indium(I) selenide (space group Fmm2), under 1.5 GPa
functional: r²SCAN
DOS near EF (about ±0.2 eV): 0.321 states/eV per atom
average Fermi velocity: 7.114 10⁵ m/s